Calculated properties

Q: What does PBEsol ΔSCF on r2SCAN+rVV10 geometries give for an I atom (bonded to Ge of the surface) of reacted HI (split into I (on Ge) and H (on Ge)) on Ge(100)-p(2×2) (clean, buckled dimers) (surface coverage 0.78 nm⁻²) (remark: its lab check passed, but had no case like this; other products may be lower)?
A: The core-level I 3d5/2 binding energy (from the vacuum level of the adsorbate-free surface, calibrated to one measured line) is 623.97 eV.

Q: What does PBEsol ΔSCF on r2SCAN+rVV10 geometries give for an I atom (bonded to Si, and to Mg of the surface; one of 2 alike) of intact adsorbed SiH2I2 on clean MgO(100) surface (surface coverage 0.71 nm⁻²) (remark: its lab check passed, but had no case like this)?
A: The core-level I 3d5/2 binding energy (from the vacuum level of the adsorbate-free surface, calibrated to one measured line) is 623.91 eV.